Calculated properties

Within HSE06, In2SnO5 [Cmc2_1] is found to have a calculated minimum direct band gap of 2.96 eV, a calculated E_gap with SO coupling of 2.75 eV, a calculated density of 6.34 g/cm3 and a decomposition energy ΔE_d (compound minus competing phases) of 44 meV/atom.
clinopyroxene CaZnGe2O6 was studied in HSE06, where its calculated minimum direct band gap equals 4.60 eV.
VRe2O9 [Cmc2_1] was studied in HSE06, where its calculated minimum direct band gap equals 3.22 eV.
Within HSE06, LiBeP [P4/nmm] is found to have a calculated minimum direct band gap of 2.23 eV.